Ba2ZnGe (Fm-3m), on the lattice of Ba2ZnSn; MS2; near-Fermi-level density of states (DOS, window half-width ≈ 0.2 eV): 0.118 states/eV per atom
orthorhombic MnCr<sub>2</sub> (Cmcm, orthorhombic), biaxial ε<sub>∥</sub> = +1.6%, (010) plane; DFT (PBEsol); near-Fermi-level density of states (DOS, window half-width ≈ 0.2 eV): 1.236 states/eV per atom; elastic strain energy: 7.917 meV/atom; mean in-plane stress (negative in compression): 7.135 GPa